Calculated properties

| Crystal | Case | Method | Remark | log10 of the rate constant in s⁻¹ from the adsorbed state at 800 °C | log10 of the rate constant in s⁻¹ from the adsorbed state at 1000 °C |
|---|---|---|---|---|---|
| Si(001)-(2×1):H surface, apart from the reacting sites | reaction SiH3CH3(g) → SiH3* + CH3* (dissociative adsorption) at the two atoms of one dimer (bare Ge and bare Ge), surface supercell of 2.36 nm² | transition-state theory on rev-vdW-DF2//r²SCAN+rVV10 | r2SCAN+rVV10 missed its lab check on barriers | 5.5 | 6.5 |